crystal; space group; case; method; remark; result
an α-In2Se3-type monolayer of In2Se3; -; at -1% biaxial strain, relaxed from a polar start, fourfold metal below and sixfold above; DFT (LDA); "not checked against measurements; another form is lower than the polar one"; "absolute VBM position (referenced to the vacuum above) -6.416 eV; CB edge position vs. top vacuum level -5.643 eV"
non-crystalline SiO₂ with 4.1 surface OH groups per square nanometer; -; SiH3(NSi2H6) adsorbed, 1.45 nm² surface unit cell; ωB97M-V//r²SCAN+rVV10; "not checked against measurements; one patch of a glass that a learned potential made; the slab has a lower form"; molecular adsorption energy, E(surface + molecule) − E(surface) − E(molecule) -0.78 eV
BN; F4̄3m; aluminum-for-boron substitution (Al_{B}), μi = μi(pure element) for every species; DFT-HSE06; not checked against measurements; "formation energy with the Fermi level at midgap 2.37 eV; equilibrium charge state for a mid-gap Fermi level 0.00 e; formation energy in the 0 charge state with the Fermi level at the valence band maximum 2.37 eV"
non-crystalline HfO₂ layer over a non-crystalline InGaZnO₄ underlayer; -; "O atom (bonded to 2 Ga at 1.84 to 1.88 Å and 1 In at 2.07 Å; 4.5 Å from the defect's centre; 4.3 Å into the amorphous InGaZnO4 from the interface) at an O vacancy (charge +2; 6.5 Å into the amorphous InGaZnO4 from the interface) in a stack"; HSE06 ΔSCF; "atoms' shifts narrowly missed their lab check; one small model of the interface"; O 1s chemical shift from the average binding energy in the bulk-like region of the amorphous InGaZnO₄ in the absence of the defect 0.57 eV
a-InGaZnO₄ at a low density of 4.75 g/cm³; -; "O atom (of a hydroxyl; neighbours Zn at 1.96 Å (which has 4 O), Zn at 2.02 Å (4 O), In at 2.52 Å (5 O); H at 0.963 Å; 0.96 Å from the defect) at interstitial H (charge +1; as a hydroxyl; nearest metals Zn at 2.6 Å, Zn at 2.6 Å and In at 3.1 Å), broadened by 1 eV, energy scale aligned to the experimental peak of ZnO"; r²SCAN with half a core hole; "such values missed their lab check; a learned potential made the glass"; "O K-edge absorption onset at a cross section of 0.25 Mb 534.31 eV; center of mass of the O K-edge XAS spectrum between 528 and 548 eV 539.84 eV; energy of the sole O K-edge XANES peak 536.7 eV"
TiN; Fm-3m; Ta on Ti's site at the coherent twin boundary through the cations on (111); RPBE on r²SCAN geometries; not checked against measurements; segregation energy at the site closest to the fault plane (negative = bound) -0.470 eV
2H-MoS2; P63/mmc; N on S's site next to Ta on Mo's site, 2H polytype, at the measured lattice, charge 0, Cs symmetry, local vibrational mode: the highest of 4, mainly a stretch of Ta-N; DFT-r2SCAN; -; "ν_harm 616 cm^-1; localised-mode wavenumber in the harmonic approximation for ¹⁵N rather than ¹⁴N on the defect's N site 596 cm^-1"
isolated neutral Mg–Cd atom pair; -; lowest electronic state found, relative to the separated-atom limit; scalar-relativistic PBE0; not checked against measurements; "E_int at R = 1.1 Å 66.45 eV; E_int at R = 1.2 Å 43.66 eV; E_int at R = 1.3 Å 29.48 eV; E_int at R = 1.4 Å 20.47 eV; E_int at R = 1.5 Å 14.58 eV; E_int at R = 1.6 Å 10.62 eV"
cubic diamond (C); -; defect pair of a substitutional oxygen dopant and a substitutional oxygen dopant (O_{C}–O_{C}), lowest formation energy configuration for each q; DFT-r2SCAN; the spin is unsure; "relaxation volume in charge state 0 6.1 Å³; (dE_f/dε_∥)_min over orientations, (001) biaxial strain, tension positive, q = 0 -440 meV/%; upper bound over defect orientations of the formation energy change per unit tensile biaxial strain in the (001) plane, defect charge 0 -45 meV/%; strain derivative of the defect formation energy for uniaxial stress along [110] (tensile strain positive), charge state 0, minimum over defect orientations -272 meV/%; dE_f/dε for uniaxial stress ∥ [110] (ε > 0 in tension, q = 0, max. over orientations) 126 meV/%"
Ru(acac)2(ads) on Ru(101̄1); -; acac: acetylacetonate; rev-vdW-DF2; -; "shortest ruthenium-ruthenium bond from adsorbate to surface 2.56 Å; minimum adsorbate–surface C–Ru distance 2.15 Å; minimum adsorbate–surface O–Ru distance 2.05 Å; longest intra-adsorbate C-C bond length 1.52 Å; maximum Ru–O bond distance in the adsorbate 2.28 Å; maximum C–O bond distance in the adsorbate 1.44 Å"
N on O's site in amorphous In-Ga-Zn oxide (In:Ga:Zn = 1:1:2); -; at an O site originally bonded to Ga at 1.88 Å, Zn at 2.02 Å, Zn at 2.07 Å, Zn at 2.08 Å, Fermi level at the conduction band minimum, against ½N2 and ½O2; DFT-r2SCAN; "a learned potential made the glass; not checked against measurements, and a related check on crystals missed; a single hole may be bound too weakly; one site in one model; may include the glass's own relaxation"; defect formation energy, q = 0 4.46 eV
corundum (Al₂O₃); -; defect pair of a zirconium-for-aluminum substitution and the hydrogen interstitial (Zr_{Al}–Hᵢ), charge 0, C3 symmetry, local vibrational mode: the highest of 2, mainly a stretch of Zr-H; PBEsol at r²SCAN's lattice; -; ν_harm 2265 cm^-1